Computed values

compound & space group & case & functional & result & experiment \\
\hline
ordered Sn0.25Ge0.375Si0.375 & Pm & - & AM05 & cell volume per atom 25 A^3/atom & - \\
Ga2Rb2SeTe3 & C2 & - & r2SCAN & mass per unit volume 4.431 g/cm^3; mean NN distance 2.760 Å; lattice parameter along the a axis 11.83 Å; lattice parameter b 7.979 Å; c lattice constant 7.827 Å; angle between the a and c axes of the conventional cell 128.4 deg & - \\
YBS3 & C2/m & +0.75% (001) biaxial strain & PET-OMAD-S (machine-learned potential) & cell volume per atom 18 A^3/atom & - \\
Zr3Si & Pm-3n & - & r2SCAN & calculated bandgap energy 0.0 eV & Zr3Si (Ti3P type, P42/n): band gap = 0 eV (a metal, no gap) \\